crystal  space group  theory  bulk modulus [GPa]  experiment
C1 Ge3 Si6  Imm2  PET-OMAD-S (machine-learned potential)  92  -
ordered Hf₁.₅Zr₀.₅S  P-3m1  GGA-PBEsol  141  -
Cu1 Y1 Zr1  P4/nmm  MACE-MPA-0 (machine-learned potential)  72  -
In5 Mg3 Ni4  P-43m  GGA-PBEsol  80  -
Ba1 Co1 Mn1 P2  I-4m2  r²SCAN  96  -
Co9Cu2Pd  Immm  GGA-PBEsol  220  -
ordered Na₀.₅Li₀.₅AuPbTe₂  P2  GGA-PBEsol  27  -
Hg1 Mg2 S1 Se2  P3m1  SevenNet-0 (machine-learned potential)  44  -
ordered In₀.₂₅Al₀.₇₅As₀.₂₅Sb₀.₇₅  Amm2  GGA-PBEsol  54  -
Ga3 In3 S1 Se5  Cm  HSE06+D3(BJ)  34  -
Al1 Cu1 Hf1 Ni1  P6₃mc  GGA-PBEsol  158  -
Au1 Cu3 In2  Amm2  GGA-PBEsol  119  -
Br2 Cl1 H1 Na4  P2/m  SevenNet-0 (machine-learned potential)  25  -
strontium (Sr)  Fm-3m  PET-OMAD-S (machine-learned potential)  12  bulk modulus = 11.6 GPa (fcc)
Cu1 Rh1 Zr4  Cmmm  GGA-PBEsol  135  -
Bi1 Ni2  Fd-3m  GGA-PBEsol  135  -
Al3 As2 Sb1  I-4m2  GGA-PBEsol  65  -
Nb1 Ta5  Cmmm  HSE  201  -
Sc4InAl  P-6m2  PET-MAD-S 1.6 (machine-learned potential)  66  -
Cu1 S3 Sn1  R-3  rVV10  40  -
As1 Ba1 Rb1  F-43m  PET-OMAD-S (machine-learned potential)  16  -
Co1 N1 Sc3  Pm-3m  GGA-PBEsol  116  -
Ca1 Cd1 O1 S1  P6₃mc  HSE  69  -
ordered Cd₀.₂₅Zn₀.₇₅O  R-3m  GGA-PBEsol  176  -